First-principles data

HSE06 gives the (Al(Hf) + N(O)) complex in ferroelectric orthorhombic HfO2 (charge +3, spin 1/2, on the O site with 3 Hf at a mean 2.10 Å, about C1 symmetry, nucleus: Hf with 7 O at 2.08 to 2.28 Å, 3.01 Å from the atom with the most spin) (remark: the electron may be partly the host's own; the isotropic part lacks core polarization) a ¹⁷⁷Hf A-tensor eigenvalue of smallest magnitude of 4.79 MHz, an intermediate-magnitude principal value of the ¹⁷⁷Hf hyperfine tensor of 5.04 MHz and a largest-magnitude principal value of the ¹⁷⁷Hf hyperfine tensor of 7.60 MHz.
r²SCAN with a full core hole predicts that an O atom (neighbours Ga at 1.90 Å (which has 4 O), Zn at 1.96 Å (4 O), In at 2.13 Å (5 O), Zn at 2.14 Å (4 O); 2.1 Å from the defect) at an O vacancy (charge +2; the missing O was bonded to 1 Ga and 2 Zn; nearest metals Zn at 2.0 Å, Ga at 2.1 Å, Zn at 2.3 Å, In at 3.5 Å and Ga at 3.6 Å) in amorphous multicomponent oxide with In, Ga and Zn cations in a mole ratio of 4:2:3 (remark: such values missed their lab check; a learned potential made the glass) has a change in oxygen K-edge X-ray absorption onset energy from that of the same atom without the defect of 0.97 eV and an O K-edge absorption centroid shift relative to the same atom without the defect of -0.35 eV.
r²SCAN+rVV10//rev-vdW-DF2 gives the formation of CH3CH(CH3)O* and H* from CH3CH(CH3)OH* on the Ir(111) slab with EtCp preadsorbed at a surface density of 1.9 nm⁻² (periodic surface cell of 1.61 square nanometres) (remark: the same calculation in rev-vdW-DF2 missed its lab check on clean surfaces' barriers) an activation energy from the adsorbed reactant of 0.54 eV.
LAK on r²SCAN geometries gives an O atom (bonded to 1 In and 3 Zn at 1.95 to 2.21 Å) in non-crystalline In-Zn oxide of metal composition In:Zn = 1:5 (defect-free, melt-quenched sample 4) (remark: such values missed their lab check; a learned potential made the glass) a ¹⁷O NMR quadrupolar coupling parameter C_Q of 2.61 MHz.
optB86b-vdW gives a bilayer of α-In2Se3-type Al2Se3 (fourfold side up) on α-In2Se3-type Al2Se3 (fourfold side down) in AbBcA AcBbA stacking (sites lettered from the bottom, anions in capitals) (remark: not checked against measurements; sensitive to the choice of valence shells) a ΔE vs. AbBcA BaCcB stacking of 74.60 meV per unit cell and a vertical separation between the closest atomic planes of neighboring layers of 3.859 Å.
PBE0-D3(BJ)/SMD//B3LYP-D4 gives the rupture of the B–O bond of B(OH)2-OSi(OH)3 (a molecular model of borosilicate glass) by the HF2⁻ anion in water (associative pathway, 2 additional explicit waters, etchant concentration 1 mol/L) (remark: this method missed its lab check) an activation free energy at 25 °C (largest rise from the reactants or any earlier minimum) of 46.5 kJ mol⁻¹ and a log10 of the pseudo-first-order Eyring rate constant per bond in s⁻¹ at 25 °C and 1 mol/L etchant of 4.7.
HSE06 gives an added Cl atom (bonded to 1 C at 1.77 Å; 0.8 Å into the amorphous SiO2 from the interface at the C face (000-1) of 4H-SiC) at a C dangling bond (backed by three Si) with added Cl (charge 0; 0.1 Å into the 4H-SiC from the interface at the C face (000-1) of 4H-SiC) in a stack of SiO2 on the polar planes of SiC (4H polytype) (remark: one small model of the interface) a net charge on Cl from ground-state IAO population analysis of 0.03 e.
LDA gives Mg/Hf co-substituted wurtzite-type AlN with cation fractions x_Mg = 25% and x_Hf = 25% and the dopants successively filling adjacent cation planes normal to [0001] (Al24Mg12Hf12N48 cell at its equilibrium lattice parameters) (remark: the same calculation in r2SCAN+rVV10 missed its lab check) a thickness-extensional coupling factor squared, k_t² of 10.5 %.